At the r²SCAN level, Zr2Ta3Si4 in P2_1/c, monoclinic shows a bulk elastic modulus of 189 GPa.

According to r²SCAN, Sc4NiZn3 in P4/mmm, tetragonal has a real part of the dielectric constant at a wavelength of 633 nm of 0.74 and an imaginary dielectric function ε2(633 nm) of 13.

At the r²SCAN+rVV10 level, C13H13NO2S in P-1, triclinic shows an atomic volume of 10 Å^3/atom.

According to r²SCAN+rVV10, C12H12CdN10O2 in P2_1/c, monoclinic has an elastic stiffness C11 of 53.1 GPa, an elastic stiffness C12 of 20.5 GPa, an elastic stiffness C13 of 21.8 GPa, an elastic stiffness C22 of 31.7 GPa, an elastic stiffness C23 of 21.6 GPa and an elastic stiffness C33 of 39.1 GPa.

At the r²SCAN+U+rVV10 level, BaAgMnCl6 in P-31c, trigonal shows an electronic DOS at the Fermi energy of 0.21 per eV per atom.

According to r²SCAN, Mg5Sn4Bi in P4/mmm, tetragonal has a spectral width of the hyperbolic regime of 0.00 eV and an avg. Im ε_inter for λ from 800 to 2500 nm of 16.

According to r²SCAN, SrAgO2 in P4/mmm, tetragonal has a per-atom electron population of the occupied Ag(4d) states of 9.4, an occupied Ag 4d band center relative to the Fermi level of -4.28 eV, a per-atom electron population of the occupied O(2p) states of 5.2 and an occupied O 2p band center relative to the Fermi level of -2.73 eV.

At the r²SCAN shifted to the HSE06 gap level, Ba2PuNbO6 in C2/m, monoclinic shows a refractive index for 589 nm light polarised parallel to the b-axis of 2.51, a refractive index (589 nm, nearly ⊥ bc plane) of 2.52 and a refractive index (589 nm, 5° from c) of 3.03.

According to r²SCAN, Th2TlH4 in I4/mcm, tetragonal has a per-atom electron population of the occupied Tl(6p) states of 2.0, an occupied Tl 6p band center relative to the Fermi level of -1.81 eV, a per-atom electron population of the occupied H(1s) states of 1.0 and an occupied H 1s band center relative to the Fermi level of -5.16 eV.

According to r²SCAN, ZrRh3Ga2 in P-3m1, trigonal has a per-atom electron population of the occupied Ga(4p) states of 2.2 and an occupied Ga 4p band center relative to the Fermi level of -4.21 eV.

According to r²SCAN, Y2MgAl in Fm-3m, cubic has a CIE L* of 80, an a* of 2, a b* value of 0.00 and a CIELAB chroma C* of 2.

According to r²SCAN, Ba(BrO3)2·H2O in C2/c, monoclinic has a bulk elastic modulus of 35 GPa.

At the HSE level, Cs3RbK4Br8 in R-3m shows a calculated energy band gap of 5.5 eV.

According to r²SCAN+rVV10, C13H16N2S in P-1, triclinic has a per-atom electron population of the occupied S(3p) states of 4.4 and a centre of gravity of the occupied S 3p states with respect to the top of the valence band of -1.24 eV.

At the HSE level, Fr2CaH4 in I4/mmm, tetragonal shows a calculated energy band gap of 3.7 eV.

At the r²SCAN level, Ca2ZnAl in P4/mmm, tetragonal shows a magnitude of CQ(Zn) of 2.80 MHz, a highest-frequency Zn NQR line of 0.839 MHz, an EFG tensor eigenvalue Vzz for Al of 1.15 ×10²¹ V/m², an electric field gradient asymmetry η at the aluminum nucleus of 0.00, a magnitude of CQ(Al) of 4.06 MHz and a highest-frequency Al NQR line of 1.22 MHz.

According to r²SCAN+rVV10 shifted to the HSE06 gap, RbCeTiS4 in P2_1/m, monoclinic has a refractive index at 589 nm for light polarized nearly perpendicular to the ab plane of 2.12, a refractive index for 589 nm light polarised parallel to the b-axis of 2.16 and a n(589 nm) at 3° from the a axis of 2.27.

At the r²SCAN shifted to the HSE06 gap level, pyrochlore Lu2Ti2O7 in Fd-3m shows a RI (long-wavelength limit) of 2.21, an optical dielectric constant of 4.88, an index of refraction at 589 nm of 2.28, a reciprocal dispersive power of 25, a photon energy at which the direct absorption coefficient reaches 1 μm⁻¹ of 4.47 eV and a calculated onset–gap separation (E_onset − E_gap) of 0.15 eV.

According to r²SCAN, TmPt2Si in Pnma has a free-carrier plasma energy without interband screening of 3.05 eV, a minimum unscreened plasma energy over polarizations of 2.43 eV, an energy of the lowest plasmon mode of 18.63 eV, a solar-weighted absorptance of an optically thick sample of 50 %, a visible light transmittance of a 10 nm film of 24 % and a spectral width of the hyperbolic regime of 0.00 eV.

According to r²SCAN, ZrTa3C4 in I4/mmm has a real part of the dielectric constant at a wavelength of 633 nm of -5.6 and an imaginary dielectric function ε2(633 nm) of 6.5.

According to r²SCAN, ZrZn7 in P4/mmm, tetragonal has an elastic stiffness C11 of 175 GPa, an elastic stiffness C12 of 44.2 GPa, an elastic stiffness C13 of 82.9 GPa, an elastic stiffness C33 of 126 GPa, an elastic stiffness C44 of 38.4 GPa and an elastic stiffness C66 of 26.1 GPa.

According to r²SCAN+U, BaLa3Cr3TiO12 in P2/c, monoclinic has an electron mass parallel to the c-axis of 1.3 mₑ.

At the r²SCAN+U level, NaNp2F8 in P-1, triclinic shows a 6d-projected local density of states at the Fermi level per eV per neptunium atom of 0.021, a 5f-projected local density of states at the Fermi level per eV per neptunium atom of 3.67 and a 2p-projected local density of states at the Fermi level per eV per fluorine atom of 0.054.

At the r²SCAN level, SrMgPaN3 in P2_1/m, monoclinic shows an electron effective mass for density of states calculations of 5.3 mₑ, a conduction band effective density of states Nc at 300 K of 3.1e+20 cm^-3, an energy offset of the second conduction band from the first of 0.00 eV, an effective mass of a hole (m*h) of 2.1 mₑ, a hole density-of-states effective mass of 6.8 mₑ and an effective valence band density of states (300 K) of 4.5e+20 cm^-3.